Im-3m W(110)/Fd-3m Ge(110)
functional: r2SCAN+rVV10
minimum interfacial distance: 2.47 Å
interface dipole barrier: 0.19 eV

Cmcm ZrSi2(010)/R-3m KPrO2(10-14)
functional: r2SCAN+rVV10
minimum interfacial distance: 2.10 Å
interface dipole barrier: 2.41 eV

Fm-3m LaS(100)/Pnma GeSe(100)
functional: r2SCAN+rVV10
minimum interfacial distance: 3.01 Å
interface dipole barrier: -1.64 eV

Fd-3m LaRu2(111)/P63/mmc LiO(0001)
functional: r2SCAN+rVV10
minimum interfacial distance: 1.78 Å
interface dipole barrier: -0.14 eV